fluorite-type PtSn₂, -3% uniaxial strain along [111] by PBEsol => lattice parameter a 6.441 angstrom, density 10.76 g/cm3, average nearest-neighbor distance ⟨dNN⟩ 2.741 angstrom, shortest bond length from Pt to its first coordination sphere 2.741 angstrom, maximum distance from Pt to its first-shell neighbors 2.805 angstrom, average strain perpendicular to the loading direction 1.091 %; vs expt.: unstrained PtSn2 (cF12, Fm-3m): a = 6.42 Å
zinc-blende InAs (F-43m), at 3 GPa by PBEsol => lattice parameter a 5.992 angstrom, density 5.858 g/cm3, average nearest-neighbor distance ⟨dNN⟩ 2.595 angstrom, shortest bond length from As to its first coordination sphere 2.595 angstrom, maximum distance from As to its first-shell neighbors 2.595 angstrom, ΔV/V -4.662 %; vs expt.: InAs (F-43m): a = 6.06 Å (unstrained); InAs (F-43m) at ambient pressure: density = 5.68 g/cm³ (300 K)